Calculated properties

Crystal & Symmetry & System & Theory & Remark & Result \\
\hline
SiHI2 adsorbate on Si-terminated NiSi2(111) bearing 15.6 Ni atoms nm⁻² & - & 1.15 nm² of surface per periodic cell & RPBE//rev-vdW-DF2 & the same calculation in rev-vdW-DF2 missed its lab check on clean surfaces & E_f [HI(g)/SiH4(g)/H2(g) reference] -2.71 eV; ΔΔE_ads vs. clean surface (positive = weaker binding) -1.18 eV \\
Al_5 on clean RuO2(110) & - & lowest-lying isomer found, unreacted with the support & RPBE & the same calculation in r2SCAN+rVV10 missed its lab check; a larger cell may hold a lower, longer shape; rests on an intact structure that is metastable against reacting with the surface; the slab's magnetism may be an artefact; the flat form isn't level & binding energy per atom relative to isolated adatoms (positive = bound) 0.14 eV; energy to remove one atom from the cluster as an isolated adatom 0.44 eV; E_form per atom (vs. bulk metal) -0.89 eV; energy released per atom on forming the adsorbed cluster from free gas-phase atoms (positive if exothermic) 4.05 eV; energy cost of dividing into two surface-bound clusters with 3 and 2 atoms -0.05 eV \\
O vacancy with added N near the SiO2/Si(001) interface (model 3) & - & 0.3 Å deep in Si, measured from interface 1 & HSE & one site in one model & total spin moment in charge state 0 1 μ_B; shortest bond length of the N atom, to Si, charge state 0 1.638 Å; intrinsic atomic orbital charge, N atom, q = 0 -0.97 e; highest Hirshfeld atomic spin density, on N, q = 0 0.30 μ_B \\
the reaction (CH3)2NNH2* → CH3N(CH2)NH2* + H* on Mo(110) precovered with 1.7 C6H6 per nm² & - & 1.75 nm² cell & rev-vdW-DF2 & this method missed its lab check on clean surfaces' barriers & barrier height from the adsorbed reactant to the transition state 0.36 eV \\
α-gallium mononitride & - & Fe_Ga–S_N pair, charge 0, spin 2, about Cs symmetry, nucleus: Ga with 4 N at 1.91 to 1.97 Å, 3.15 Å from the atom with the most spin, mean of 2 alike & HSE & - & ⁶⁹Ga quadrupole coupling constant -10.2 MHz; nuclear quadrupole coupling asymmetry η 0.84; Voronoi spin population of the atom 0.008 electrons; integrated s spin density inside the atomic PAW sphere 0.003 electrons; p-orbital spin population in the atom's PAW sphere 0.004 electrons; integrated d spin density inside the atomic PAW sphere 0.003 electrons \\
the reaction Ni(cyclo[CCHCHCHCH])(CH2CHCH2)* → Ni(CH2CHCH2)* + cyclo[CCHCHCHCH]* on Ni/Si-terminated NiSi(010) (axes b < a < c) & - & - & optB88-vdW//rev-vdW-DF2 & this method puts whole depositions too far uphill; an adsorbate's ring lies on the surface, and has nearly left its metal & reaction energy E_rxn, non-interacting separate adsorbates -0.80 eV \\
reaction Ru(CH2CHCHCH2)(PhEt)* → Ru(CH2CHCHCH)(PhEt)* + H* on Ru(10-15) precovered with 5.9 CO per nm² & - & 1.69 nm² cell, PhEt: ethylbenzene & rev-vdW-DF2 & this method missed its lab check on clean surfaces' barriers; an adsorbed state may be short-lived & barrier height from the adsorbed reactant to the transition state 0.60 eV \\
baddeleyite-type (P21/c) ZrO2 with La substituting 6.25% of the cations, dopant-compensating vacancies on 1.56% of the O sites and additional uncompensated vacancies on 3.12% of the O sites & - & relaxed lattice parameters and positions (zero stress), one Zr30La2O61 SQS, no configurational averaging & HSE06 on r²SCAN+rVV10 geometries & not checked against measurements & calculated band-gap energy (counting any defect levels) 1.2 eV \\
amorphous 1:4:1 indium-gallium-zinc oxide & - & Ga atom (bonded to 4 O at 1.79 to 1.89 Å), no defects, quench #6 & r²SCAN with semicore states & such values missed their lab check; a learned potential made the glass & C_Q (e²qQ/h) of ⁷¹Ga -21.8 MHz \\
polar orthorhombic (Pca21) HfO2 with La on 6.25% of the cation sites and H on 3.12% of the anion sites & - & stress-free, one quasi-random Hf30La2O62H2 cell, single domain, axis 1 the long one and 3 along the polarization as counted from fluorite & DFT-LDA & not checked against measurements & piezoelectric modulus e33 -1.52 C m⁻²; piezoelectric modulus e31 -1.30 C m⁻²; piezoelectric modulus e32 -1.34 C m⁻²; piezoelectric modulus e15 -0.17 C m⁻²; piezoelectric modulus e24 0.62 C m⁻² \\
polar o-phase (Pca21) HfO2 (111) film with 5 layers of metal ions and vacuum on both sides & - & [001] polar axis, added O coverage of 4 per 45 Å² on each face, bound as peroxide & r²SCAN+rVV10 & not checked against measurements; the relaxation didn't fully converge; without spin, though a triplet is lower in r2SCAN+rVV10 & mean bond length of peroxide O bound to 1 cation (at the polarization's positive face) 2.06 Å; mean Bader charge of peroxide O bound to 1 cation (at the polarization's positive face) -0.48 e; mean bond length of peroxide O bound to 2 cations (at the polarization's positive face) 2.20 Å; mean Bader charge of peroxide O bound to 2 cations (at the polarization's positive face) -0.58 e; mean bond length of peroxide O bound to 3 cations (at the polarization's positive face) 2.20 Å; mean Bader charge of peroxide O bound to 3 cations (at the polarization's positive face) -0.77 e \\
CH3 adsorbed on Ru/Si-terminated CsCl-type RuSi(110) precovered with 2.1 tmm per nm² & - & 0.97 nm² cell, tmm: trimethylenemethane & r²SCAN+rVV10//rev-vdW-DF2 & the same calculation in rev-vdW-DF2 missed its lab check on clean surfaces & surface binding energy of the adsorbate, Eb (negative if bound) -1.74 eV; ΔΔE_ads vs. clean surface (positive = weaker binding) -0.06 eV \\
bixbyite indium sesquioxide & Ia-3, #206 & Ge_In–Zn_In pair, charge +1, spin 1/2, on the In site with 6 O at a mean 2.18 Å and the In site with 6 O at a mean 2.19 Å, about C1 symmetry, nucleus: In with 6 O at 2.11 to 2.27 Å, 2.27 Å from the atom with the most spin & PBEsol on HSE06 geometries & a lower, rearranged state exists & quadrupolar coupling constant CQ of ¹¹⁵In 143 MHz; Voronoi spin population of the atom -0.002 electrons \\
amorphous Ga-Zn oxide (Ga:Zn = 1:1) & - & O atom (bonded to 1 Ga and 2 Zn; 3.68 Å from the defect) at an O vacancy holding one H (charge -1; as H on metal; the missing O was bonded to 1 Ga and 3 Zn; nearest metals Zn at 1.7 Å, Ga at 1.7 Å, Zn at 1.8 Å, Zn at 2.1 Å and Zn at 3.7 Å) & r²SCAN & not checked against measurements; a learned potential made the glass; it may ionize in a larger cell; metals trap two of the electrons; without the cell's charged background, about 0.2 eV higher per unit of positive charge; with the core hole its sign may differ & initial-state ΔBE(O 1s) vs. the O mean in the defect-free film -0.53 eV; O 1s binding energy shift without final-state effects, relative to the same atom in the absence of the defect 0.00 eV \\
reaction Al(CH3CH(CH2)CH3)3* → Al(CH3CH(CH2)CH3)2* + CH3CH(CH2)CH3* on Al/Sc-terminated Al3Sc(111) precovered with 15.3 Al per nm² & - & 2.03 nm² of surface per periodic cell & RPBE//rev-vdW-DF2 & the surface itself rearranges; the layer rearranges into a higher form than its reference, and a lower one may exist; no saddle, as the path falls straight to the products & apparent barrier along the proposed path, referenced to the gas-phase reactant 0.29 eV \\
Si-O bond breaking by H3PO4(aq) in SiO2 modeled as a SiF3-OSiH3 cluster & - & extra explicit waters: 6, etchant: 1 M, mechanism: associative & ωB97M-V/SMD//B3LYP-D4 & this method missed its lab check & Gibbs free energy of the reactant complex relative to the separated reactants at 25 °C 36.0 kJ mol⁻¹; ΔG of TS1 for Si-O bond formation at 25 °C with respect to the separate reactants 42.2 kJ mol⁻¹; G_rel of the 1st intermediate (adduct, T = 25 °C, referenced to separated reactants) 10.1 kJ mol⁻¹; G_rel(TS2) at 25 °C (Si–O bond making, isolated reactants = 0) 24.8 kJ mol⁻¹; G_rel of intermediate 2 (adduct, 25 °C, reference: reactants at infinite separation) -0.5 kJ mol⁻¹; relative free energy of TS3 (3 H transfers, 25 °C, isolated reactants = 0) 20.8 kJ mol⁻¹ \\